Simulation summary

* aqueous oxidation of the Si-Si bond of Si(SiH3)(PH2)(OH)-SiH3 (a cluster model of silicon with phosphorus) by peracetic acid, 3 more waters included explicitly, 1 mol dm⁻³ etchant, oxidation proceeds stepwise: LC-ωPBE-D3(BJ)/SMD//B3LYP-D4 (remark: this method missed its lab check) Gibbs energy barrier at 25 °C (largest rise from the reactants or any minimum reached first) 106.2 kJ/mol, log10 of the Eyring rate per bond in s⁻¹ (25 °C, 1 mol/L of etchant) -5.8
* HF2⁻-mediated Si–Ge bond scission in the SiGe model cluster Si(GeH3)3-GeH3 in water, 3 additional explicit water molecules, 1 M etchant, associative mechanism: PBE0-D3(BJ)/SMD//B3LYP-D4 (remark: this method missed its lab check; ωB97M-V's barriers for Ge and SiGe are far above those from measured etch rates) Gibbs energy barrier at 25 °C (largest rise from the reactants or any minimum reached first) 112.9 kJ/mol, log10 of the Eyring rate per bond in s⁻¹ (25 °C, 1 mol/L of etchant) -7.0
* reaction of the OH⁻ ion with Si(SiH3)(SnH3)(OH)-H (a cluster model of SiGeSn) in water that breaks the Si-H bond, 3 additional explicit water molecules, 1 M etchant, associative pathway, not the lowest path found: LC-ωPBE-D3(BJ)/SMD//B3LYP-D4 (remark: this method missed its lab check) Gibbs energy barrier at 25 °C (largest rise from the reactants or any minimum reached first) 64.1 kJ/mol
* Zr-O bond breaking by HF(aq) in ZrO2 modeled as a Zr(OH)2F-OZr(OH)3 cluster, 3 further explicit waters, etchant at 1 mol/L, a second alternative to the lowest path found, a path on which the metal first binds the new group: PBE0-D3(BJ)/SMD//B3LYP-D4 (remark: this method missed its lab check; the metal has fewer neighbors than in many solids, so may react far more easily than its film; the metal may hold too few waters; ωB97M-V's barriers on metals are below measured ones; forms with a further bridge, which can be much lower, were left out) Gibbs energy barrier at 25 °C (largest rise from the reactants or any minimum reached first) 43.0 kJ/mol
* rupture of the Si–N bond of Si(OH)3-NHSiH3 (a molecular model of silicon nitride) by the HF2⁻ anion together with the NH4⁺ cation in water, with 3 extra waters treated explicitly, 1 mol L⁻¹ preassembled etchant, via an associative path other than the lowest path identified: ωB97M-V/SMD//B3LYP-D4 (remark: this method missed its lab check; ωB97M-V's Si-N barriers are far below those from measured etch rates) Gibbs energy barrier at 25 °C (largest rise from the reactants or any minimum reached first) 60.4 kJ/mol
* reaction in which water, assisted by HF, cleaves the B–F bond of [B(OH)3-F]⁻ in aqueous solution, 1 M etchant, +3 explicit H2O, dissociative route: ωB97M-V/SMD//B3LYP-D4 (remark: this method missed its lab check) Gibbs energy barrier at 25 °C (largest rise from the reactants or any minimum reached first) 34.8 kJ/mol, log10 of the Eyring rate per bond in s⁻¹ (25 °C, 1 mol/L of etchant) 6.7, log10 of the second-order Eyring rate constant per bond in L mol⁻¹ s⁻¹ (25 °C, dilute limit) 6.7
* water-induced Si–O bond rupture in a low-κ organosilicate modeled as a Si(CH3)2(OH)-OSiH3 cluster in aqueous solution, extra explicit H2O: 3, medium: pure water, path: associative, not the lowest found: r²SCAN-D4/SMD//B3LYP-D4 (remark: this method missed its lab check) Gibbs energy barrier at 25 °C (largest rise from the reactants or any minimum reached first) 115.5 kJ/mol
* the aqueous cleavage of the Si-N bond of Si(NHSiH3)2(OH)-NHSiH3 (a cluster model of silicon nitride) by OH⁻ with N(CH3)4⁺, 3 further explicit waters, etchant at 1 mol/L, its parts already together, associative path: LC-ωPBE-D3(BJ)/SMD//B3LYP-D4 (remark: this method missed its lab check; ωB97M-V's Si-N barriers are far below those from measured etch rates) Gibbs energy barrier at 25 °C (largest rise from the reactants or any minimum reached first) 60.6 kJ/mol, log10 of the Eyring rate per bond in s⁻¹ (25 °C, 1 mol/L of preassociated etchant) 2.2
* reaction of H3O⁺(aq) with the low-k SiOCH model cluster SiF3-CH3 that hydrolyzes the Si–C bond, 2 additional explicit water molecules, 1 M etchant, associative mechanism: LC-ωPBE-D3(BJ)/SMD//B3LYP-D4 (remark: this method missed its lab check; probably too high, as the hydronium must stay beside the bond) Gibbs energy barrier at 25 °C (largest rise from the reactants or any minimum reached first) 182.4 kJ/mol, log10 of the Eyring rate per bond in s⁻¹ (25 °C, 1 mol/L of etchant) -19.2
* aqueous cleavage of the Si-O bond of Si(CH3)3-OSi(OH)3 (a cluster model of a silylated oxide or low-k film) by HF2⁻ with NH4⁺, 3 more waters included explicitly, 1 mol dm⁻³ etchant with its components already associated, proceeds directly with no adduct: PBE0-D3(BJ)/SMD//B3LYP-D4 (remark: this method missed its lab check) Gibbs energy barrier at 25 °C (largest rise from the reactants or any minimum reached first) 86.3 kJ/mol, log10 of the Eyring rate per bond in s⁻¹ (25 °C, 1 mol/L of preassociated etchant) -2.3
* Al-O bond breaking by H3PO4(aq) in Al2O3 modeled as an Al(OH)F(H2O)-OAl(OH)2(H2O) cluster, 3 additional explicit water molecules, 1 M etchant, pathway in which the metal first binds the incoming group: PBE0-D3(BJ)/SMD//B3LYP-D4 (remark: this method missed its lab check; the metal has fewer neighbors than in many solids, so may react far more easily than its film; the metal may hold too few waters; ωB97M-V's barriers on metals are below measured ones; forms with a further bridge, which can be much lower, were left out) Gibbs energy barrier at 25 °C (largest rise from the reactants or any minimum reached first) 43.8 kJ/mol, log10 of the Eyring rate per bond in s⁻¹ (25 °C, 1 mol/L of etchant) 5.1
* aqueous-phase H3O⁺-promoted hydrolysis of the Si–O linkage in a Si(NH2)3-OSiH3 cluster representing silicon oxynitride, 3 additional explicit water molecules, 1 M etchant, associative mechanism: LC-ωPBE-D3(BJ)/SMD//B3LYP-D4 (remark: this method missed its lab check; probably overstates the barrier, as another protonated group would leave first) Gibbs energy barrier at 25 °C (largest rise from the reactants or any minimum reached first) 107.1 kJ/mol, log10 of the Eyring rate per bond in s⁻¹ (25 °C, 1 mol/L of etchant) -6.0